Calculated properties

crystal; theory; remark; minimum Rh(ads)-Rh(surf) bond distance [Å]; shortest C–Rh bond length between adsorbate and surface [Å]; max. C-C bond length (adsorbate) [Å]; d_max(Rh-C) within the adsorbate [Å]; r(Rh–H) within the adsorbate [Å]; r(C–H) within the adsorbate [Å]
Rh(cyclo[CH2CH2CHCHCH2CHCHCH])Cp adsorbed on Rh(100); rev-vdW-DF2; an adsorbate's ring lies on the surface, and has nearly left its metal; 2.60; 2.10; 1.54; 2.29; 1.90; 1.15